Simulation summary

With r²SCAN+SOC, we obtain for the (110) face of AlZnIr2 (#225) (10.6 Å film) (remark: doubtful) a density of states within about 0.2 eV of the Fermi energy of 0.487 states/eV per atom.
Calculations on a (010) surface slab of SnAgAu4 (about 13 Å thick (on the ordered crystal's own axes), with Co for the outermost Au) with r2SCAN yield a density of states within about 0.2 eV of the Fermi energy of 0.363 states/eV per atom, an electron spin polarization in an energy window around EF of -13.73 % and a maximum atom-resolved spin moment of 1.966 μ_B.
With r2SCAN, we obtain for the (010) face of La3PSe2 (#12) (19.1 Å film) a density of states within about 0.2 eV of the Fermi energy of 0.488 states/eV per atom.
With HSE06, we obtain for a (110) surface slab of SnCu2LaSb (about 9 Å thick ({100} on the underlying tetragonal axes), with Au for the outermost Cu) a density of states within about 0.2 eV of the Fermi energy of 0.304 states/eV per atom.
Calculations on the (110) surface of Nb2MoZn (P4/mmm) (4.6 Å film) with r2SCAN yield a density of states within about 0.2 eV of the Fermi energy of 1.365 states/eV per atom.
With HSE06, we obtain for the (110) face of AlIrSc2 (#123) (11.6 Å film) (remark: doubtful: the k-mesh, or the interpolation on it, may be too coarse) a density of states within about 0.2 eV of the Fermi energy of 0.442 states/eV per atom.
Calculations on the (110) surface of Sn3Sb2As (I4/mmm) (12.0 Å film) with LDA yield a density of states within about 0.2 eV of the Fermi energy of 0.423 states/eV per atom.
Calculations on ZrScSi (#129) with r²SCAN+rVV10 yield a density of states within about 0.2 eV of the Fermi energy of 0.648 states/eV per atom.